First-principles data

We ran r2SCAN+D3(BJ) on a neutral Si-on-Ta antisite defect (site 2 of 2) in trigonal TiTa2Si3C6 (space group P3m1) (36-atom cell) and found that its density of states within about 0.4 eV of the Fermi level is 0.230 states/eV per atom.
We ran HSE06 on trigonal ThNa2As2 (10-11) (space group P-3m1) (10.3 Å film) and found that its surface energy is 1.4 J/m2.
When monoclinic NbBiBa2O6 (space group C2/c) is calculated with PBEsol, the lattice constant a is 8.461 Å, the lattice constant b is 8.645 Å and the lattice constant c is 8.462 Å.
We ran r2SCAN+D3(BJ) on hexagonal IrBaO3 (11-20) (space group P63mc) (11.4 Å film) (remark: doubtful) and found that its work function is 4.2 eV.
We ran PBEsol on a neutral Bi-on-Sb antisite defect in a sheet of BiSbTe3 (20-atom cell, from the pure elements) and found that its formation energy is -0.2 eV.
We ran optPBE-vdW on Na2OsRuF12 (space group C2) (remark: doubtful: it includes the strain energy of another functional's geometry) and found that its formation energy is -2.2 eV/atom.
We ran PBEsol on a 2D sheet of Ge8Se3STe4 and found that its mean distance to the nearest neighbour is 2.560 Å, its height between the outermost atoms is 2.887 Å, its lattice constant a is 8.363 Å, its lattice constant b is 16.13 Å, its mean distance from Se to its 3 nearest neighbours is 2.626 Å and its mean distance from S to its 3 nearest neighbours is 2.470 Å.
We ran SevenNet-0 (machine-learned potential) on AgZnGaS3 (space group Cm) (remark: without LO-TO splitting) and found that its highest zone-center phonon frequency is 332 cm-1.
We ran HSE06 on a neutral missing S atom (next to 3 Ga) in triclinic Ga2AgS3I (space group P1) (35-atom cell) and found that its computed widest gap near the Fermi level is 1.602 eV and its computed gap between filled and empty levels is 1.602 eV.
When CaLaCuGa (space group F-43m) is calculated with r2SCAN+SOC, the formation energy is -0.3 eV/atom.
We ran r2SCAN on a neutral missing O atom (site 3 of 3) in monoclinic Eu2SO6 (space group C2/c) (36-atom cell, from the pure elements) and found that its formation energy is 1.9 eV.
When a neutral Ni-on-W antisite defect in cubic NiWTi2 (space group Fm-3m) (32-atom cell) is calculated with r2SCAN, the density of states within about 0.4 eV of the Fermi level is 0.730 states/eV per atom.